Computed values

Calculations on Ta in an interstitial position in ZnMgSe$_2$ (P-4m2) (ordered structure, atoms exchanged with the bulk elements) with rev-vdW-DF2 with HSE06 band edges (remark: a lower state may be missing; not checked against measurements) yield a defect formation energy with E$_F$ halfway between the VBM and CBM of 3.76 eV and a thermodynamically stable charge state at E$_F$ = E$_{VBM}$ + E$_g$/2 of 2 e.
With rev-vdW-DF2 with HSE06 band edges, we obtain for Te-site Sb in CdTe (μ$_i$ = μ$_i$(pure element) for every species) (remark: not checked against measurements) a defect formation energy with E$_F$ halfway between the VBM and CBM of 1.41 eV and a thermodynamically stable charge state at E$_F$ = E$_{VBM}$ + E$_g$/2 of -1 e.
Calculations on Sb-site Ti in orthorhombic Sb$_2$Se$_3$ (Pnma) (4c Wyckoff site, 5 Se neighbors at an average of 2.84 Å, chemical potentials referenced to the elemental phases (Δμ$_i$ = 0)) with r2SCAN+rVV10 with HSE06 band edges (remark: a lower state may be missing; not checked against measurements) yield a defect formation energy with E$_F$ halfway between the VBM and CBM of -2.30 eV and a thermodynamically stable charge state at E$_F$ = E$_{VBM}$ + E$_g$/2 of 1 e.
With rev-vdW-DF2 with HSE06 band edges, we obtain for Ru on In's site in InAl3As4 (P-43m) (an ordered alloy, with the pure elements as reservoirs) (remark: not checked against measurements) a defect formation energy with E$_F$ halfway between the VBM and CBM of 2.32 eV and a thermodynamically stable charge state at E$_F$ = E$_{VBM}$ + E$_g$/2 of 0.00 e.
Calculations on vanadium (V, which isn't a vacancy) on Si's site in ZrSiO4 (I41/amd) (with the pure elements as reservoirs) with r2SCAN with HSE06 band edges (remark: not checked against measurements) yield a defect formation energy with E$_F$ halfway between the VBM and CBM of 1.78 eV and a thermodynamically stable charge state at E$_F$ = E$_{VBM}$ + E$_g$/2 of 1 e.
Calculations on Bi-site Sr in rhombohedral Bi$_2$Se$_3$ (μ$_i$ = μ$_i$(pure element) for every species) with r2SCAN+rVV10 with HSE06 band edges (remark: not checked against measurements) yield a defect formation energy with E$_F$ halfway between the VBM and CBM of -3.21 eV and a thermodynamically stable charge state at E$_F$ = E$_{VBM}$ + E$_g$/2 of -1 e.
With rev-vdW-DF2 with HSE06 band edges, we obtain for As-site Cl in Al$_2$SbAs (P-4m2) (ordered structure, atoms exchanged with the bulk elements) (remark: not checked against measurements) a defect formation energy with E$_F$ halfway between the VBM and CBM of 0.55 eV and a thermodynamically stable charge state at E$_F$ = E$_{VBM}$ + E$_g$/2 of 0.00 e.
Calculations on Al-site Hf in AlGa$_3$P$_4$ (P-43m) (ordered structure, atoms exchanged with the bulk elements) with r2SCAN with HSE06 band edges (remark: not checked against measurements) yield a defect formation energy with E$_F$ halfway between the VBM and CBM of 1.01 eV and a thermodynamically stable charge state at E$_F$ = E$_{VBM}$ + E$_g$/2 of 1 e.
Calculations on vanadium (V, which isn't a vacancy) on Ga's site in GaAl7N8 (Cm) (an ordered alloy, with the pure elements as reservoirs) with rev-vdW-DF2 with HSE06 band edges (remark: not checked against measurements) yield a defect formation energy with E$_F$ halfway between the VBM and CBM of 0.45 eV and a thermodynamically stable charge state at E$_F$ = E$_{VBM}$ + E$_g$/2 of 1 e.
Calculations on interstitial P in orthorhombic YF3 (Pnma) (with the pure elements as reservoirs) with r2SCAN with HSE06 band edges (remark: a lower state may be missing; not checked against measurements) yield a defect formation energy with E$_F$ halfway between the VBM and CBM of 6.27 eV and a thermodynamically stable charge state at E$_F$ = E$_{VBM}$ + E$_g$/2 of 1 e.
Calculations on Ta on Al's site in GaAl3P4 (P-43m) (an ordered alloy, with the pure elements as reservoirs) with rev-vdW-DF2 with HSE06 band edges (remark: not checked against measurements) yield a defect formation energy with E$_F$ halfway between the VBM and CBM of 2.69 eV and a thermodynamically stable charge state at E$_F$ = E$_{VBM}$ + E$_g$/2 of 1 e.
Calculations on B in an interstitial position in GaP (μ$_i$ = μ$_i$(pure element) for every species) with DFT-HSE06 (remark: a lower state may be missing; not checked against measurements) yield a defect formation energy with E$_F$ halfway between the VBM and CBM of 4.20 eV, a thermodynamically stable charge state at E$_F$ = E$_{VBM}$ + E$_g$/2 of 1 e, a formation energy in the +3 charge state with the Fermi level at the valence band maximum of 2.94 eV, a formation energy in the +1 charge state with the Fermi level at the valence band maximum of 3.07 eV and a formation energy in the -1 charge state with the Fermi level at the valence band maximum of 5.99 eV.